ordered W0.5Mo0.5 [Cmmm, #65], +0.8% equibiaxial strain in (100) / r²SCAN / lowest q = 0 optical phonon frequency ν_opt (minus sign if imaginary): 141.3 cm⁻¹